## an N vacancy near the interface of SiO2 on the polar faces of Al0.25Ga0.75N, 0.7 Å into the Al0.25Ga0.75N from interface 2, the N face, (000-1), of Al0.25Ga0.75N against SiO2, total charge +2, reaction: H in the N vacancy → the vacancy + H on a nearby anion
r2SCAN meta-GGA results
remark: one path at one site in one model; may include a change elsewhere in the stack; the products have a lower arrangement; only H's modes are counted; not checked against measurements
ΔZPE of the forward barrier for H: -0.062 eV
ZPE correction to the forward barrier (D): -0.044 eV
ΔE_ZPE,rev (H): -0.151 eV
ZPE correction to the reverse activation energy (D): -0.107 eV
ZPE(final state) − ZPE(initial state), H isotope: 0.089 eV
ZPE correction to the reaction energy (D): 0.063 eV

## near-interfacial oxygen vacancy in the SiO2/Si(110) system, 5.0 Å into the amorphous SiO2 from interface 1, total charge 0, reaction: Si-Si + H2 → Si-H + H-Si
r2SCAN meta-GGA results
remark: one path at one site in one model; only H's modes are counted; not checked against measurements
ΔZPE of the forward barrier for H: 0.034 eV
ZPE correction to the forward barrier (D): 0.024 eV
ΔE_ZPE,rev (H): -0.115 eV
ZPE correction to the reverse activation energy (D): -0.081 eV
ZPE(final state) − ZPE(initial state), H isotope: 0.148 eV
ZPE correction to the reaction energy (D): 0.105 eV

## three-coordinated Ge defect (2 × Ge, 1 × O neighbors) near the interface of Ge(001) with HfO2, 0.4 Å into the Ge from interface 2, the lower (001) face of Ge against HfO2, total charge +1, reaction: Ge-H → bare Ge + H in a nearby bond
r2SCAN meta-GGA results
remark: one path at one site in one model; a route with other bond changes is lower; more than one step, with one saddle converged; a carrier stays in the bands, so the reacting atoms have another charge; only H's modes are counted; not checked against measurements
ΔZPE of the forward barrier for H: -0.064 eV
ZPE correction to the forward barrier (D): -0.046 eV
ΔE_ZPE,rev (H): -0.046 eV
ZPE correction to the reverse activation energy (D): -0.032 eV
ZPE(final state) − ZPE(initial state), H isotope: -0.019 eV
ZPE correction to the reaction energy (D): -0.013 eV

## reaction Ru(EtCp)2* → Ru(cyclo[C(CH2CH3)CCHCHCH])(EtCp)* + H* on Ru(10-15) precovered with 1.2 (EtCp) per nm², 1.69 nm² surface supercell
rev-vdW-DF2 results
ZPE difference between transition state and initial state: -0.20 eV

## regular Si-N bond near the interface of nitrided SiO2 on the polar faces of 4H-SiC, 0.3 Å into the amorphous SiO2 from interface 1, the Si face, (0001), of 4H-SiC against nitrided SiO2, total charge 0, reaction: Si-N + NH3 → Si-NH2 + H-N
r2SCAN meta-GGA results
remark: one path at one site in one model; more than one step, with one saddle converged; only H's modes are counted, with one too many at the saddle; not checked against measurements
ΔZPE of the forward barrier for H: -0.031 eV
ZPE correction to the forward barrier (D): -0.022 eV
ΔE_ZPE,rev (H): 0.009 eV
ZPE correction to the reverse activation energy (D): 0.007 eV
ZPE(final state) − ZPE(initial state), H isotope: -0.040 eV
ZPE correction to the reaction energy (D): -0.028 eV

## dangling bond of Si3≡Si• type near the Si(001)/HfSiO4 interface, 0.6 Å into the Si from interface 1, the upper (001) face of Si against HfSiO4, total charge 0, reaction: Si-H + H′2 → Si-H′ + HH′
r2SCAN meta-GGA results
remark: one path at one site in one model; only H's modes are counted; the same calculation in HSE06 missed its lab check
ΔZPE of the forward barrier for H: 0.053 eV
ZPE correction to the forward barrier (D): 0.038 eV
ΔE_ZPE,rev (H): 0.052 eV
ZPE correction to the reverse activation energy (D): 0.037 eV
ZPE(final state) − ZPE(initial state), H isotope: 0.001 eV
ZPE correction to the reaction energy (D): 0.001 eV

## dangling bond of Si3≡Si• type near the Si(001)/HfO2 interface, 0.6 Å into the Si from interface 1, the upper (001) face of Si against HfO2, total charge 0, reaction: Si-H + H2O → Si-OH + H2
r2SCAN meta-GGA results
remark: one path at one site in one model; only H's modes are counted; not checked against measurements
ΔZPE of the forward barrier for H: -0.142 eV
ZPE correction to the forward barrier (D): -0.100 eV
ΔE_ZPE,rev (H): -0.020 eV
ZPE correction to the reverse activation energy (D): -0.014 eV
ZPE(final state) − ZPE(initial state), H isotope: -0.122 eV
ZPE correction to the reaction energy (D): -0.086 eV

## an O vacancy near the interface of amorphous Al2O3 on ZnO(11-20), 3.8 Å into the ZnO from interface 1, total charge +2, reaction: H in the O vacancy + H on a nearby anion → the vacancy + H2
r2SCAN meta-GGA results
remark: one path at one site in one model; only H's modes are counted; not checked against measurements
ΔZPE of the forward barrier for H: -0.130 eV
ZPE correction to the forward barrier (D): -0.092 eV
ΔE_ZPE,rev (H): -0.023 eV
ZPE correction to the reverse activation energy (D): -0.016 eV
ZPE(final state) − ZPE(initial state), H isotope: -0.107 eV
ZPE correction to the reaction energy (D): -0.075 eV

## a regular Si-O bond near the interface of Al2O3 on 4H-SiC(0001), 0.0 Å into the amorphous Al2O3 from interface 1, the Si face, (0001), of 4H-SiC against Al2O3, total charge 0, reaction: Si-O + H2 → Si-H + H-O
r2SCAN meta-GGA results
remark: one path at one site in one model; only H's modes are counted; not checked against measurements
ΔZPE of the forward barrier for H: -0.011 eV
ZPE correction to the forward barrier (D): -0.008 eV
ΔE_ZPE,rev (H): -0.111 eV
ZPE correction to the reverse activation energy (D): -0.079 eV
ZPE(final state) − ZPE(initial state), H isotope: 0.100 eV
ZPE correction to the reaction energy (D): 0.071 eV

## missing O atom near the interface of amorphous SiO2 with amorphous InGaZnO4, atomistic model 2, 0.5 Å into the amorphous InGaZnO4 from interface 2, total charge 0, reaction: the O vacancy + H2 → 2 H on its cations
r2SCAN meta-GGA results
remark: one path at one site in one model; only H's modes are counted; not checked against measurements
ΔZPE of the forward barrier for H: -0.045 eV
ZPE correction to the forward barrier (D): -0.032 eV
ΔE_ZPE,rev (H): -0.064 eV
ZPE correction to the reverse activation energy (D): -0.045 eV
ZPE(final state) − ZPE(initial state), H isotope: 0.019 eV
ZPE correction to the reaction energy (D): 0.013 eV

## H-H bond scission in adsorbed H2 to give 2 H* on Mo(321) precovered by 10.8 O nm⁻², 1.11 nm² surface supercell
rev-vdW-DF2 results
ZPE difference between transition state and initial state: -0.08 eV